First-principles data

r2SCAN meta-GGA gives monoclinic MgTi2V2N5 (C2/m, monoclinic) an enthalpy of formation of -1.54 eV atom⁻¹.

r2SCAN meta-GGA predicts that monoclinic lithium rhodate(IV) (C2/m, monoclinic) has an enthalpy of formation of -1.59 eV atom⁻¹.

r2SCAN meta-GGA gives triclinic Nb6C (P-1, triclinic) an enthalpy of formation of -0.22 eV atom⁻¹.

r2SCAN meta-GGA gives orthorhombic Mg2InC (Cmmm, orthorhombic) an enthalpy of formation of 0.12 eV atom⁻¹.

r2SCANh predicts that orthorhombic Ti2ON2 (Ibca, orthorhombic) has an enthalpy of formation of -2.16 eV atom⁻¹.

r2SCAN meta-GGA gives monoclinic Sc3Sn4B (P2/c, monoclinic) an enthalpy of formation of -0.55 eV atom⁻¹.

r2SCAN+U+rVV10 predicts that orthorhombic BiCo2GaO5 (Pca21, orthorhombic) has an enthalpy of formation of -1.49 eV atom⁻¹.

r2SCAN+rVV10 predicts that Pd5Te4 (C2/m) has an enthalpy of formation of -0.25 eV atom⁻¹.